Calculated properties

Compound & System & Theory & Remark & Result \\
\hline
surface-bound Zn(C$_2$H$_5$)(acac) on Rh(111) & acac: acetylacetonate & rev-vdW-DF2 & - & minimum bond length from adsorbed-species zinc to surface rhodium 2.52 Å; minimum bond length from adsorbed-species carbon to surface rhodium 2.18 Å; minimum bond length from adsorbed-species oxygen to surface rhodium 2.13 Å; intra-adsorbate Zn–C bond length 2.33 Å; r$_{max}$(C–C), adsorbate-internal bonds 1.52 Å; d$_{max}$(Zn-O) within the adsorbate 2.14 Å \\
the gas-phase dissociation SbHF⁻ → SbH⁻ + F & - & ωB97M-V//ωB97X-D3(BJ) & not checked against measurements & dissociation energy at 0 K 4.34 eV \\
surface reaction Ti(NH)I$_3$(ads) → Ti(HI)NI$_2$(ads) on TiN(100) with N/Ti termination & - & rev-vdW-DF2 & this method missed its lab check & reaction barrier measured from the adsorbed reactant 2.52 eV \\
O-vacancy defect in a-In-Ga-Zn-O of metal composition In:Ga:Zn = 4:2:3 (atomic) & 168-atom sample no. 6, Fermi level at the conduction band minimum, against ½O2 & DFT (r2SCAN) & a learned potential made the glass; not checked against measurements; corrected for the glass's own relaxation & minimum formation energy among the sites for charge +2 1.68 eV \\